C2Tc3 (R-3m, No. 166) by r2SCAN -> E_f -0.01 eV atom⁻¹
Ca2Hf3O10S2Sr4 (P21/c, No. 14) by r2SCAN -> compression modulus 115 GPa
Rb2Ba4Sr2Ti7O20Cl2 (Fmm2) by HSE06 -> calculated smallest direct band-gap energy Eg,dir 4.16 eV
GaRhO3 (R-3), (0001) surface by r2SCAN -> surface energy 1.09 J/m²
Ba3As2S6 (R3c) by HSE06 -> calculated Eg 2.99 eV
Al5Bi3O12 (Ia-3d, No. 230) by a learned potential, on slabs that it relaxed and DFT didn't -> Wulff-averaged surface energy from slabs optimized by a machine learning interatomic potential without DFT relaxation 1.36 J/m², Wulff area fraction of the main facet family from slabs relaxed with a machine-learning potential but not with DFT 88 %, flatness of the equilibrium crystal shape from slabs relaxed with a machine-learning potential rather than DFT 1, elongation of the Wulff polyhedron based on surface slabs relaxed by a machine-learned force field instead of DFT 1, ECS sphericity from MLFF-relaxed slabs without DFT relaxation 0.97
BiCaNaO6W (R3, No. 146) by r2SCAN -> crystal density 6.67 g/cm^3, decomposition energy ΔEd (compound minus competing phases) 70 meV atom⁻¹, E_coh per atom 5.31 eV atom⁻¹
La6O12Ta (R-3, No. 148) by r2SCAN -> E_f -3.53 eV atom⁻¹